Compound  Space group  Theory  Result  measured
ZnSiSbP  I212121  r2SCAN  D_calc 4.46 g cm⁻³; energy relative to competing phases 103 meV/atom; cohesion energy 3.15 eV/atom  -
TiTa2Se4  C2/m  r2SCAN  D_calc 8.63 g cm⁻³; energy relative to competing phases 34 meV/atom; cohesion energy 5.41 eV/atom; total density of states (TDOS) at EF 0.48 per eV per atom  -
zinc-blende CdS  F-43m  r2SCAN  D_calc 4.73 g cm⁻³; energy relative to competing phases -414 meV/atom; cohesion energy 2.81 eV/atom  density 4.826 g/cm³ (sphalerite); CdS (P63mc): cohesive energy 538 kJ/mol, or 2.79 eV per atom (heats of formation)
RbSc3S4  #194  r2SCAN+rVV10  D_calc 3.52 g cm⁻³; energy relative to competing phases 11 meV/atom; cohesion energy 5.31 eV/atom; total density of states (TDOS) at EF 0.44 per eV per atom  -
Bi2TeO6  #64  r2SCAN+rVV10  D_calc 8.94 g cm⁻³; energy relative to competing phases 10 meV/atom; cohesion energy 4.06 eV/atom  -
GaTiTaO6  #102  r2SCAN  D_calc 6.81 g cm⁻³; energy relative to competing phases 24 meV/atom; cohesion energy 6.49 eV/atom  -
Ca4LaO(BO3)3  Cm  r2SCAN  D_calc 3.51 g cm⁻³; energy relative to competing phases 1 meV/atom; cohesion energy 6.51 eV/atom  -
V3MoO6  R3  r2SCAN+U  D_calc 5.40 g cm⁻³; energy relative to competing phases 14 meV/atom  -
KLiSmTaO5  #129  r2SCAN  D_calc 6.21 g cm⁻³; energy relative to competing phases -10 meV/atom  -
Mn3CrSe6  #148  r2SCAN  D_calc 5.44 g cm⁻³; energy relative to competing phases 42 meV/atom; cohesion energy 3.60 eV/atom; total density of states (TDOS) at EF 0.36 per eV per atom  -
tau-Mo2Co21B6  -  r2SCAN  D_calc 8.81 g cm⁻³; energy relative to competing phases 31 meV/atom; cohesion energy 5.22 eV/atom; total density of states (TDOS) at EF 0.76 per eV per atom  -
orthorhombic SrSnO3  #62  r2SCAN+rVV10  D_calc 6.42 g cm⁻³; energy relative to competing phases -51 meV/atom; cohesion energy 5.32 eV/atom  density 6.56 g/cm³ (orthorhombic, powder, X-ray density)
Sr2Ca(PO4)2  #166  r2SCAN  D_calc 4.18 g cm⁻³; energy relative to competing phases 14 meV/atom; cohesion energy 5.83 eV/atom  -
MgGeP2  I-42d  r2SCAN  D_calc 2.99 g cm⁻³; energy relative to competing phases 5 meV/atom; cohesion energy 3.50 eV/atom  MgGeP2 (sphalerite, F-43m): density 2.92 g/cm³ (298 K, X-ray)
B-Ta2O5  -  r2SCAN+rVV10  D_calc 8.87 g cm⁻³; energy relative to competing phases -132 meV/atom; cohesion energy 7.55 eV/atom  Ta2O5 (phase not stated): density 8.2 g/cm³ (printed as specific gravity), cohesive energy 7.16 eV per atom (atomization enthalpy at 298 K, from measured heats, thermochemical cycle)
PdIn36Te17Se18  #156  r2SCAN+rVV10  D_calc 5.66 g cm⁻³; energy relative to competing phases 43 meV/atom; cohesion energy 3.16 eV/atom  -